DFT results

## RuLiCs2H6 in #164
r²SCAN results
effective mass of holes in the a–b plane: 18 m_0
m*_h,∥c: 13 m_0

## C7H4CoO2S in #15
r²SCAN+rVV10 results
effective mass of holes in the b direction: 5.7 m_0
m*_h,∥c: 6.3 m_0

## TlGeBr2Cl in #8
r²SCAN+rVV10 results
hole band mass in a direction inclined at 7° to [100]: 0.10 m_0
effective mass of holes in the b direction: 0.13 m_0
m* of holes at 7° from the normal to (001): 0.26 m_0

## Ir3Sr2O8 in #12
r²SCAN results
effective mass of holes in the b direction: 2.1 m_0
hole effective mass at 2 degrees from the crystallographic c direction: 4.1 m_0
effective mass of holes at 2° to the bc-plane normal: 8.6 m_0

## Sr(BrO3)2·H2O in #15
r²SCAN results
hole band mass in a direction inclined at 7° to [100]: 4.1 m_0
m* of holes at 7° from the normal to (001): 14 m_0
effective mass of holes in the b direction: 19 m_0

## C12H8Br2GeN2 in C2/c
r²SCAN+rVV10 results
hole mass 11° off [10−1]: 2.7 m_0
hole mass 13° off [101]: 9.2 m_0

## KOCN in Ima2
r²SCAN results
m*_h,∥c: 2.0 m_0
effective mass of holes in the b direction: 2.0 m_0
m_h* along a: 26 m_0

## GeH2SI2 in #36
r²SCAN+rVV10 results
effective mass of holes in the b direction: 0.44 m_0
m*_h,∥c: 0.48 m_0
m_h* along a: 15 m_0

## CuPb2KF8 in #2
r²SCAN results
hole mass 26° off [10−1]: 2.3 m_0
hole mass 11° off [101]: 2.7 m_0
hole mass 8° off the (010) normal: 10 m_0

## C14H12Br4 in #2
r²SCAN+rVV10 results
effective mass of holes at 22° to the bc-plane normal: 0.97 m_0
hole effective mass m_h* at 14° from [010]: 3.9 m_0
m* of holes at 6° from the normal to (001): 6.7 m_0

## La2Nd2O4Se3 in Amm2
r²SCAN results
m_h* along a: 0.17 m_0
effective mass of holes in the b direction: 2.0 m_0
m*_h,∥c: 11 m_0

## PtLi2Cl4 in #123
r²SCAN results
effective mass of holes in the a–b plane: 16 m_0
m*_h,∥c: 0.34 m_0

## SmOBr (samarium oxide bromide) in #129
r²SCAN+rVV10 results
effective mass of holes in the a–b plane: 2.1 m_0
m*_h,∥c: 1.6 m_0

## MgSb in Pbca
r²SCAN+rVV10 results
effective mass of holes in the b direction: 0.39 m_0
m*_h,∥c: 0.52 m_0
m_h* along a: 0.55 m_0

## Na2Ti4O9 (sodium tetratitanate) in #12
r²SCAN results
m* of holes at 20° from the normal to (001): 21 m_0
hole band mass in a direction inclined at 20° to [100]: 29 m_0
effective mass of holes in the b direction: 46 m_0

## CaTeO4 (calcium tellurate) in #88
r²SCAN results
effective mass of holes in the a–b plane: 4.8 m_0
m*_h,∥c: 22 m_0

## C10H10Br2O2 in #9
r²SCAN+rVV10 results
hole band mass in a direction inclined at 24° to [100]: 1.5 m_0
hole mass 9° off [101]: 6.4 m_0

## KLaTi2O6 in C2/c
r²SCAN results
hole mass 20° off [101]: 5.2 m_0
effective mass of holes in the b direction: 5.9 m_0
hole mass 11° off [10−1]: 6.2 m_0

## Ba7Sb4O in C2/m
r²SCAN+rVV10 results
effective mass of holes at 3° to the bc-plane normal: 1.9 m_0
effective mass of holes in the b direction: 2.5 m_0
hole effective mass at 3 degrees from the crystallographic c direction: 3.7 m_0

## ordered Na1.5Li0.5Se in #115
r²SCAN results
effective mass of holes in the a–b plane: 2.1 m_0
m*_h,∥c: 2.2 m_0

## Ga3Pb3Ge2SbO14 in #150
r²SCAN results
effective mass of holes in the a–b plane: 2.1 m_0
m*_h,∥c: 2.5 m_0

## SnCuLaSe3 in #63
r²SCAN+rVV10 results
effective mass of holes in the b direction: 0.87 m_0
m_h* along a: 1.0 m_0
m*_h,∥c: 3.9 m_0

## FeLi6N4 in #137
r²SCAN results
effective mass of holes in the a–b plane: 1.1 m_0
m*_h,∥c: 2.3 m_0

## Sn2InK2Cl7 in #44
r²SCAN+rVV10 results
m_h* along a: 0.23 m_0
m*_h,∥c: 0.91 m_0